{"compound": "TiWSi2C4", "space_group": "P3m1, no. 156", "system": "P3m1-type order, 30% pairs of dissimilar atoms", "method": "PBEsol", "cell volume per atom [Å³/atom]": 11.5}